DFT results

Formula, Case, Theory, Remark, Bonded O–Si distance [angstrom], Bond length between surface O and adsorbate Al [angstrom]
low-cristobalite SiO₂ (101) facet terminated by single silanols at 4.9/nm², "surface O atom (bonded to Si, and to Al of the adsorbate; 0.3 Å below the adsorbate-free surface's top heavy atom) beside the adsorbed product of the step O-AlEt2* + H2O → O-AlEt(OH)* + C2H6 (earlier: AlEt3 monomer binds at O-H and loses Et as C2H6), coverage 0.61 per nm²", r2SCAN+rVV10, the product may have lower forms, 1.59, 1.73